Simulation summary

U₂BiN₂ [I4/mmm, #139], +1.6% biaxial strain in the (001) plane / HSE06 / net moment 0.67 μB per atom
UFe₄Si₄ [I4/m, #87], +3.6% biaxial strain in the (001) plane / PBEsol+SOC (remark: not the ground state) / net moment 0.24 μB per atom
Fe₃Pt₂Ni₅ [P4/mmm, #123] / LDA / net moment 1.11 μB per atom
UFeGa₅ [P4/mmm, #123] / PBEsol+SOC / net moment 0.10 μB per atom
Fe12Al3Ga [Imm2], spins alternating (010) planes / HLE17 / net moment 0.00 μB per atom
MnNi₃Ga₂ [P3̄m1, #164], spins up-up-down / AM05 / net moment 0.22 μB per atom
WCoPt₂ [I4/mmm, #139], spins alternating (001) planes / SOGGA11 / net moment 0.00 μB per atom
MnCoSe₂ [P4̄m2, #115] / r2SCAN+rVV10 (remark: doubtful: it relaxed to a cell whose proportions differ from the given one's by over 8%) / net moment 1.82 μB per atom